Computed values

Si-site Rh (Rh_Si) in zircon-type ZrSiO4 was studied in DD-RSH-CAM, where its shortest Rh–O bond length, q = -4 equals 1.97 Å, its Rh off-site displacement, q = -4 equals 0.83 Å, its shortest Rh–O bond length, q = -5 equals 1.97 Å and its Rh off-site displacement, q = -5 equals 0.90 Å.

Within DFT (r2SCAN), Nb-site Rh (Rh_Nb) in rhombohedral NbLiO3 (R3c, no. 161) is found to have a shortest Rh–O bond length, q = +2 of 1.83 Å, a Rh off-site displacement, q = +2 of 0.12 Å, a shortest Rh–O bond length, q = +1 of 1.85 Å, a Rh off-site displacement, q = +1 of 0.07 Å, a shortest Rh–O bond length, q = -1 of 1.94 Å and a Rh off-site displacement, q = -1 of 0.13 Å.

Within hybrid DFT (HSE06), Ge-site Rh (Rh_Ge) in argutite (GeO2) is found to have a shortest Rh–O bond length, q = +1 of 1.91 Å, a Rh off-site displacement, q = +1 of 0.00 Å, a shortest Rh–O bond length, q = 0 of 1.93 Å, a Rh off-site displacement, q = 0 of 0.00 Å, a shortest Rh–O bond length, q = -1 of 1.98 Å and a Rh off-site displacement, q = -1 of 0.00 Å.